DFT results

AlH₂Cl at Al-terminated ZrAl₃(110) (D0₂₃ phase) by rev-vdW-DF2 -> ΔE_ZPE upon adsorption 0.06 eV, net adsorbate charge (Bader partitioning of the electron density) -1.19 e, adsorption-induced work function change at a coverage of one adsorbate per 1.47 nm² 0.41 eV, highest harmonic vibrational frequency of the adsorbate 1313 1/cm